First-principles data

tantalum occupying one molybdenum site in a single layer of 2H-MoS2 in vacuum with both in-plane lattice constants expanded by 2% | HSE06 | most stable charge with Fermi level in mid gap -1 e | highest stable charge 0.00 e | lowest stable charge -1 e